Simulation summary

Compound  Symmetry  System  Functional  Result
MnAsS4  -  sheet  r2SCAN  D(E) averaged from about 0.4 eV below to about 0.4 eV above EF 0.190 states/eV per atom; spin polarization near the Fermi level 3.99 %; largest atomic spin magnetic moment 2.794 Bohr magnetons
monoclinic Pt3S3Te2Se  Cm  -  rVV10  D(E) averaged from about 0.4 eV below to about 0.4 eV above EF 0.251 states/eV per atom; polycrystalline shear modulus in the Voigt-Reuss-Hill approximation 29.09 GPa; Young's modulus (Voigt–Reuss–Hill average) 73.11 GPa; maximum zone-centre vibrational frequency of the computational cell 319.3 cm^-1; mixing enthalpy with respect to Cm PtSSe and Cm PtSTe -9.260 meV atom⁻¹; ν (Hill average) 0.257
tetragonal La2Cu3MnGe4  P-4m2  Mn(Ge)[0] (site 1 of 3), 30-atom simulation cell  BEEF-vdW  D(E) averaged from about 0.4 eV below to about 0.4 eV above EF 0.464 states/eV per atom; spin polarization near the Fermi level -7.45 %; M_tot per cell 15.93 Bohr magnetons; largest atomic spin magnetic moment 3.770 Bohr magnetons
LaCeInGe2  Cmmm  -  LDA  D(E) averaged from about 0.4 eV below to about 0.4 eV above EF 2.307 states/eV per atom; spin polarization near the Fermi level 31.33 %; largest atomic spin magnetic moment 0.470 Bohr magnetons
cubic Cs2PbPdCl6  Fm-3m  -  PBEsol  D(E) averaged from about 0.4 eV below to about 0.4 eV above EF 0.343 states/eV per atom
spinel CdIn2Se4  Fd-3m  In(Cd)[0], 28-atom simulation cell  PBEsol  D(E) averaged from about 0.4 eV below to about 0.4 eV above EF 0.143 states/eV per atom
A15 Mo3Ir  -  Hf(Mo), 16.7% Hf substitution  HSE06  D(E) averaged from about 0.4 eV below to about 0.4 eV above EF 0.751 states/eV per atom
orthorhombic Ti4MoSi3  Cmmm  O(i)[0], 32-atom simulation cell  PBEsol  D(E) averaged from about 0.4 eV below to about 0.4 eV above EF 0.761 states/eV per atom